{"compound": "ordered Si0.5Ge0.25Sn0.25", "space_group": "Cm", "system": "(001) plane strained biaxially by +1%, remaining dimensions unchanged", "method": "DFT-PBEsol", "⟨dNN⟩ [angstrom]": 2.447, "shortest Ge–X distance (X in the first shell) [angstrom]": 2.391, "longest center-to-vertex distance in the Ge coordination polyhedron [angstrom]": 2.655}
{"compound": "Cs2Zn3N2Se", "space_group": "P6/mmm", "system": "at 1.5 GPa", "method": "HSE06@PBE", "computed minimum vertical band gap [eV]": 1.149}